DFT results

Ca6Zn5Sn (space group Immm), V_Zn⁰ (site 2 of 3), 24-site supercell | DFT-LDA | DOS within ~0.4 eV of EF: 0.590 states/eV per atom
LaRh6Sn4 (space group P-6m2) | r2SCAN meta-GGA | DOS within ~0.4 eV of EF: 0.456 states/eV per atom
BaN6 (space group P21/m) | PET-OMAD-S (machine-learned potential) | ΔEf: -0.31 eV/atom; vs experiment: formation enthalpy = -5.3 kcal/mol
FrCuCl3 (space group C2/c), V_Cu⁰, 30-atom supercell, referenced to the pure elements | TM (remark: doubtful: it includes the strain energy of another functional's geometry) | E_form: 1.02 eV
Pb4Sn4Se3Te5 (space group Cm), Se_Te⁰ (site 1 of 4), 32-site supercell | HISS | computed largest spacing between adjacent energy levels near the Fermi level: 0.798 eV | computed occupied-unoccupied gap: 0.798 eV
GaSiTe4 (space group I-4), Br_Te, 1 of 20 replaced | r2SCAN meta-GGA | energy of substitution: -1.12 eV
ZrVSe4 (space group P21), (100) face, 11.1 Å slab | HSEsol (remark: doubtful: the cells may differ in a second way, such as a distortion that only some of them made, so their differences needn't come from the stated change) | DOS within ~0.2 eV of EF: 0.207 states/eV per atom | spin polarization near the Fermi level: 30.34 % | largest single-site spin moment (m_max): 1.549 μ_B
Cs2MoOBr5 (space group I4mm), S_O, 1 of 4 replaced | DFT-LDA (remark: doubtful: it includes the strain energy of another functional's geometry) | energy of substitution: 2.20 eV